First-principles data

DD-PBE0 on HSE06 geometries run on c-BN, vacancy–Si defect pair (v_B–Si_B), charge -1, spin 1/2, about Cs symmetry, nucleus: N with 4 B at 1.56 to 1.58 Å, 2.43 Å from the atom with the most spin, mean of 2 alike finished: isotropic ¹⁴N hyperfine coupling a = 8.53 MHz, axial ¹⁴N hyperfine coupling b (A∥ = a + 2b) = 2.71 MHz, quadrupole coupling eQVzz/h of ¹⁴N = 0.14 MHz, net spin on the atom (in its Voronoi cell) = 0.042 electrons
DD-PBE0 on HSE06 geometries run on wurtzite AlN, vacancy–Y defect pair (v_N–Y_Al), charge -2, spin 1/2, about Cs symmetry, nucleus: N with 4 Al at 1.84 to 1.97 Å, 3.73 Å from the atom with the most spin, mean of 2 alike finished: isotropic ¹⁴N hyperfine coupling a = 2.92 MHz, axial ¹⁴N hyperfine coupling b (A∥ = a + 2b) = 0.58 MHz, quadrupole coupling eQVzz/h of ¹⁴N = -0.28 MHz, net spin on the atom (in its Voronoi cell) = 0.009 electrons